clean Ru(0001) surface, bis(hexafluoroacetylacetonato)copper adsorbed, 1.57 nm² supercell, gas pressure 10 Pa / transition-state theory on rev-vdW-DF2//r2SCAN+rVV10 (remark: this method missed its lab check on desorption; crowded by its periodic images; the adsorbed molecule has a nearly broken bond) / log10 of the fractional coverage of physisorbed or chemisorbed intact molecules in equilibrium with the gas at 250 °C, not counting reactions 0.0
bare TiN(100), RuO4 adsorbed on a full inhibitor layer of diethyl sulfide (bound by Et2S → C2H5S* + C2H5*; 2.2 per nm²), 1.78 nm² cell, gas at 10 Pa / transition-state theory on optB88-vdW//r2SCAN+rVV10 (remark: not checked against measurements; its electronic state is in doubt; with estimated vibrations) / log10 of the fractional coverage of physisorbed or chemisorbed intact molecules in equilibrium with the gas at 250 °C, not counting reactions 0.0